DFT results

We ran r²SCAN+SOC on Rb3Tl3Cl2Br4 (Cm) and found that its calculated band-gap energy is 3.22 eV.